Calculations on the reaction [C6H6N]* + ZrCl4 → Cl* + [C6H6N]ZrCl3 at a full inhibitor layer of aniline (bound by aniline + OH* → C6H6N* + H2O; 4.2 per nm²) on amorphous HfO2 with 6.7 OH per nm² (1.19 nm² cell, gas at 10 Pa) with transition-state theory on optB88-vdW//r²SCAN+rVV10 (remark: not checked against measurements; one patch of a glass that a learned potential made; with estimated vibrations) yield a log10 of the net rate per site in s⁻¹, ignoring competing reactions (150 °C) of -8.2, a log10 of the net rate per site in s⁻¹, ignoring competing reactions (250 °C) of -6.8 and a log10 of the net rate per site in s⁻¹, ignoring competing reactions (350 °C) of -5.9. With transition-state theory on optB88-vdW//r²SCAN+rVV10, we obtain for the reaction HfCl4 → HfCl3* + Cl* at a full inhibitor layer of FC6H4NH2 (bound by FC6H4NH2 → C6H5NF* + ½ H2; 2.7 per nm²) on bare W(110) (1.48 nm² cell, gas at 10 Pa) (remark: not checked against measurements; from a constrained structure, not a true saddle; may include the layer's own decomposition; other bonds change too; the inhibitors move aside, over an unknown barrier; with estimated vibrations) a log10 of the net rate per site in s⁻¹, ignoring competing reactions (150 °C) of 4.2 and a log10 of the net rate per site in s⁻¹, ignoring competing reactions (250 °C) of 4.1. Calculations on the reaction [C2H3O2]* + Mo(CO)6 → [C2H3O2]Mo(CO)5* + CO at a full inhibitor layer of acetic acid (bound by AcOH → C2H3O2* + ½ H2; 5.6 per nm²), less one molecule per cell, on clean TiN(100) surface (cell footprint 1.78 nm², gas pressure set to 10 Pa) with transition-state theory on r²SCAN+rVV10 (remark: not checked against measurements; an upper limit; assumes that the by-product leaves freely; other bonds change too; the final products' energy is unknown; with estimated vibrations) yield a log10 of the net rate per site in s⁻¹, ignoring competing reactions (150 °C) of -8.9, a log10 of the net rate per site in s⁻¹, ignoring competing reactions (250 °C) of -7.7 and a log10 of the net rate per site in s⁻¹, ignoring competing reactions (350 °C) of -6.9. With transition-state theory on rev-vdW-DF2//r²SCAN+rVV10, we obtain for the reaction Ru(PhEt)(Et-chd) → Ru(PhEt)* + Et-chd (Ru(PhEt)(Et-chd) = (1-ethyl-1,4-cyclohexadiene)(ethylbenzene)ruthenium) at a full inhibitor layer of bis(dimethylamino)dimethylsilane (bound by SiMe2(NMe2)2 + H* → SiC4H12N* + C2H7N; 0.7 per nm²) on methylated amorphous SiO₂ as a model for SiOCH, with 2.8 Si–CH₃ nm⁻² and 1.4 OH nm⁻² (cell footprint 1.45 nm², gas pressure set to 10 Pa) (remark: not checked against measurements; a spectator ligand has slipped on or left its metal; no saddle was found; one patch of a glass that a learned potential made; the products lie above the transition state; the slab may have a lower form; with estimated vibrations) a log10 of the net rate per site in s⁻¹, ignoring competing reactions (150 °C) of -35.8, a log10 of the net rate per site in s⁻¹, ignoring competing reactions (250 °C) of -28.2 and a log10 of the net rate per site in s⁻¹, ignoring competing reactions (350 °C) of -23.0. Calculations on the reaction AlEt3 → C6H14Al* + H* (by C-H scission; AlEt3 = triethylaluminium) at a full inhibitor layer of aniline (bound by aniline → C6H6N* + ½ H2; 5.4 per nm²), less one molecule per cell, on clean Cu(111) (cell footprint 1.48 nm², gas pressure set to 10 Pa) with transition-state theory on optB88-vdW//r²SCAN+rVV10 (remark: not checked against measurements; assumes that the H is carried off; with estimated vibrations) yield a log10 of the net rate per site in s⁻¹, ignoring competing reactions (150 °C) of -4.9, a log10 of the net rate per site in s⁻¹, ignoring competing reactions (250 °C) of -4.2 and a log10 of the net rate per site in s⁻¹, ignoring competing reactions (350 °C) of -3.6. With transition-state theory on optB88-vdW//r²SCAN+rVV10, we obtain for the reaction Si(NCO)4 → Si(NCO)3* + NCO* on clean Ru(0001) (cell footprint 1.01 nm², gas pressure set to 10 Pa) (remark: r2SCAN+rVV10 missed its lab check on sticking probabilities; a lower path may exist; the product can fall back, so it assumes a further step that takes 1 s) a log10 of the net rate per site in s⁻¹, ignoring competing reactions (150 °C) of -2.6, a log10 of the net rate per site in s⁻¹, ignoring competing reactions (250 °C) of -1.8, a log10 of the net rate per site in s⁻¹, ignoring competing reactions (350 °C) of -1.6 and a log10 of the net rate per site in s⁻¹, ignoring competing reactions (450 °C) of -3.4.